crystal	symmetry	theory	incompressibility [GPa]
MgHgCdTe<sub>3</sub>	P3m1, trigonal	PET-OMAD-S (machine-learned potential)	38